{"compound": "VCu₂(101) slab", "space_group": "I4/mmm, tetragonal", "system": "9.8 Å slab", "method": "WC", "work function Φ [eV]": 4.56}
{"compound": "Bf-titanium monoboride(100) slab", "system": "6.5 Å slab", "method": "rMS-RPBEl", "work function Φ [eV]": 3.63}
{"compound": "RuFe₂Al₃(110) slab", "space_group": "P4/mmm, tetragonal", "system": "4.1 Å slab", "method": "DFT-PBEsol", "work function Φ [eV]": 4.69}
{"compound": "Ir₂CoPt(11-20) slab", "space_group": "R3m, rhombohedral", "system": "8.1 Å slab", "method": "vdW-DF2", "work function Φ [eV]": 4.70}